DFT results

4H-SiC (No. 186), defect pair of a Cl-on-C substitution and a Ti-on-Si substitution, 4H polytype, charge +1, spin 1, on the quasi-cubic site of C and the quasi-cubic site of Si, about Cs symmetry, nucleus: Si with 3 C at 1.83 to 1.84 Å and 2 Si at 2.61 to 2.62 Å, 4.14 Å from the atom with the most spin / DFT-HSE06 (remark: the ground state is unsure; the isotropic part lacks core polarization) / ²⁹Si HFC Axx (principal value of smallest magnitude): -37.9 MHz / ²⁹Si principal hyperfine coupling constant (intermediate in magnitude): -38.1 MHz / silicon-29 hyperfine interaction along the principal axis of strongest coupling: -118 MHz